{"compound": "monoclinic hafnium(IV) oxide", "space_group": "P2_1/c, no. 14", "system": "C_O–Ba_Hf pair, charge state +2, at the O site coordinated by 3 Hf at 2.04–2.14 Å", "method": "DFT (r2SCAN)", "remark": "such values missed their lab check, which had only other elements; the frozen core may make Hf's shifts 10 to 20% too large", "defect-induced change in the 4f binding energy of one hafnium atom 2.4 Å from the center of the defect (initial-state model, relative to the perfect crystal) [eV]": 0.49, "defect-induced change in the 4f binding energy of one hafnium atom 2.6 Å from the center of the defect (initial-state model, relative to the perfect crystal) [eV]": 0.45, "defect-induced change in the 4f binding energy of one hafnium atom 3.4 Å from the center of the defect (initial-state model, relative to the perfect crystal) [eV]": 0.66}